Ba2SeH2 in P-3m1, neutral H interstitial, 30-atom cell, from the pure elements | rev-vdW-DF2 (remark: doubtful: it includes the strain energy of another functional's geometry) | formation energy 1.5 eV
Si<sub>2</sub>CGe (100) surface in Fmm2, 5.2 Å film | DFT-PBEsol | electron affinity 4.8 eV
BaPd2Al9 in P6/mmm, neutral Al vacancy (2-fold site), 24-atom cell, from the pure elements | DFT-PBEsol | formation energy 0.4 eV
Hf<sub>2</sub>Zr<sub>2</sub>C<sub>3</sub> in P-1, neutral V<sub>Zr</sub> defect, 28-atom cell, from the pure elements | MACE-MPA-0 (machine-learned potential) | formation energy 4.8 eV
MnCO₃ in P2/c | HISS (remark: not the ground state) | calculated widest gap near the Fermi level 5.983 eV | calculated gap between filled and empty levels 5.983 eV | largest spin moment on one atom 4.495 μB [measured: MnCO3 (calcite, R-3c): ordered moment = 5 μB (for Mn)]
Hg<sub>2</sub>Zn<sub>2</sub>S<sub>3</sub>Te (11-20) surface in P3m1, 10.1 Å film | DFT (r2SCAN) | electron affinity 4.2 eV
Sc2AlNbO7 in Cm | hybrid DFT (HSE06) | shortest distance between two atoms 1.773 Å
LaPdNiSb<sub>2</sub> in P4/nmm, neutral V<sub>Ni</sub> defect, 30-atom cell | vdW-DF2 | density of states within about 0.4 eV of the Fermi level 0.487 states/eV per atom
Ta<sub>3</sub>W in P4/mmm, neutral N<sub>i</sub> defect, 32-atom cell | DFT (r2SCAN) | density of states within about 0.4 eV of the Fermi level 0.928 states/eV per atom
Co<sub>3</sub>Ag<sub>2</sub>Al (100) surface in C2/m, 16.2 Å film | DFT-PBEsol (remark: doubtful: the cells may differ in a second way, such as a distortion that only some of them made, so their differences needn't come from the stated change) | density of states within about 0.2 eV of the Fermi level 0.938 states/eV per atom | spin polarisation near the Fermi level -62.63 %
SrTiN<sub>2</sub>, (100) thin film, about 10 Å thick | DFT-PBEsol | lattice constant a 3.855 Å | lattice constant b 7.646 Å | mean distance to the nearest neighbour 2.041 Å | height between the outermost atoms 7.817 Å
HfPd<sub>2</sub>Cu, (100) thin film, about 8 Å thick ({110} on the underlying tetragonal axes), with Au for the outermost Cu | DFT (r2SCAN) | density of states within about 0.2 eV of the Fermi level 0.745 states/eV per atom
Ti<sub>4</sub>InC<sub>2</sub>P (11-20) surface in P-6m2, 6.2 Å film | DFT (LDA) (remark: doubtful: it includes the strain energy of another functional's geometry) | surface energy 2.5 J/m2
Zn3PBrI2 in Pm, Se substituting for P, 1 in 4 | DFT-PBEsol | substitution energy 0.6 eV
Pb6S2SeTe3 in C2, neutral O interstitial, 36-atom cell, from the pure elements | r2SCAN+rVV10 (remark: doubtful: it includes the strain energy of another functional's geometry) | formation energy 0.2 eV
CaYPd<sub>4</sub>Al<sub>2</sub> (11-20) surface in P-6m2, 8.6 Å film | r2SCAN+D3(BJ) | work function 3.8 eV
Ta2NbCN2 in P3m1 | DFT-PBEsol | density of states within about 0.2 eV of the Fermi level 0.407 states/eV per atom | shear modulus (Hill average) 217.7 GPa | Young's modulus (Hill average) 536.5 GPa | elastic constant C11 610.6 GPa | elastic constant C12 205.4 GPa | elastic constant C13 135.8 GPa
ilmenite-type CuVO<sub>3</sub> in R-3, Zr<sub>Cu</sub> defect, 1 in 8 | DFT-PBEsol | substitution energy -5.3 eV
Tb2Pd2In in P4/mbm | hybrid DFT (HSE06) | calculated band gap 0.0 eV
SbSe<sub>2</sub> in C2/m, Bi<sub>Sb</sub> defect, 1 in 12 | HSE06+D3(BJ) | calculated widest gap near the Fermi level 1.234 eV | calculated gap between filled and empty levels 1.234 eV
Ra<sub>2</sub>AuO<sub>3</sub>, (001) thin film, about 13 Å thick (on the ordered crystal's own axes), with Ba for the outermost Ra | hybrid DFT (HSE06) | calculated band gap 0.0 eV
V5Ir in Cmmm, (010) surface, 12.5 Å film | vdW-DF2 | work function 4.9 eV
Ti3MnFe2 in P4/mmm, Pt substituting for Fe, 12.5% Pt | DFT-PBEsol | density of states within about 0.4 eV of the Fermi level 0.596 states/eV per atom | net spin moment of the cell 0.000 μB | largest spin moment on one atom 0.000 μB
Sn<sub>3</sub>PtS<sub>8</sub> in R-3m, two-dimensional structure, 1 layer | HSE06+D3 | mean distance to the nearest neighbour 2.456 Å | height between the outermost atoms 2.947 Å | lattice constant a 7.221 Å